Computed values

tetragonal Zr3CN2 (I4/mmm), neutral N-on-C antisite defect (N_C), relative to the pure elements, supercell of 30 atoms by DFT (PBE) -> E_form -1.53 eV